Calculated properties

Calculations on a neutral strontium vacancy in Sr2CaAu2 (space group P4/mbm) (relative to the pure elements, supercell of 40 atoms) with DFT-PBEsol yield a defect formation energy of 2.0 eV. With DFT-r2SCAN, we obtain for a neutral niobium vacancy (site 3 of 3) in Nb5Ru3 (space group P4/mmm) (32-atom supercell, Ru-rich conditions) a defect formation energy of 1.6 eV. Calculations on a neutral zinc vacancy in VRu2Zn (space group Fm-3m) (relative to the pure elements, supercell of 32 atoms) with N12 (remark: doubtful: it includes the strain energy of another functional's geometry) yield a defect formation energy of 2.7 eV. Calculations on a neutral sulfur vacancy (next to 3 Hg and 1 Mg) in MgHg3Zn2S6 (space group Cm) (relative to the pure elements, supercell of 36 atoms) with DFT-r2SCAN yield a defect formation energy of 1.7 eV. Calculations on neutral hafnium on the titanium site in HfTiMo2N4 (space group C2/m) (relative to the pure elements, supercell of 32 atoms) with DFT-r2SCAN yield a defect formation energy of 0.7 eV. Calculations on a neutral Mo-on-Al antisite in WMo2Al (space group P42/mmc) (32-atom cell, from the pure elements) with DFT-r2SCAN yield a defect formation energy of 1.8 eV. Calculations on a neutral arsenic vacancy in BaRu2AsP (space group I4mm) (relative to the pure elements, supercell of 25 atoms) with DFT-r2SCAN yield a defect formation energy of 4.6 eV. Calculations on neutral indium on the gallium site (next to 2 As and 2 Sb) in In5Ga2AsSb6 (space group P1) (relative to the pure elements, supercell of 28 atoms) with r2SCAN+D3(BJ)-ATM+SOC (remark: doubtful: it includes the strain energy of another functional's geometry) yield a defect formation energy of -0.2 eV. With MS1, we obtain for a neutral rubidium vacancy in Rb2PdF3Br (space group Amm2) (relative to the pure elements, supercell of 28 atoms) (remark: doubtful: it includes the strain energy of another functional's geometry) a defect formation energy of 4.4 eV. With DFT-PBEsol, we obtain for a neutral S-on-Te antisite in a sheet of Ga2TeS (32-atom cell, from the pure elements) a defect formation energy of -0.8 eV. Calculations on a neutral gallium interstitial in Ga3NP2 (space group I-4m2) (relative to the pure elements, supercell of 30 atoms) with DFT-r2SCAN yield a defect formation energy of 1.6 eV. Calculations on a neutral oxygen interstitial in CsPb2F5 (space group I4/mmm) (relative to the pure elements, supercell of 32 atoms) with DFT-r2SCAN yield a defect formation energy of 1.4 eV. With DFT (LDA), we obtain for a neutral Si-on-P antisite in Ca2Cu4Si3P (space group P4mm) (40-atom cell, from the pure elements) (remark: doubtful: it includes the strain energy of another functional's geometry) a defect formation energy of 0.7 eV. Calculations on neutral zinc on the palladium site in Mg3PtPd2Zn3 (space group P-62m) (relative to the pure elements, supercell of 27 atoms) with DFT-PBEsol yield a defect formation energy of 1.2 eV. Calculations on neutral magnesium on the calcium site in Ca4Mg (space group I4/m) (25-atom supercell, Ca-rich conditions) with r2SCAN+D3(BJ)-ATM yield a defect formation energy of 0.2 eV. Calculations on neutral strontium on the palladium site (7-fold site) in Sr3Pd8Au (space group C2/m) (relative to the pure elements, supercell of 36 atoms) with GAM (remark: doubtful: it includes the strain energy of another functional's geometry) yield a defect formation energy of 1.8 eV.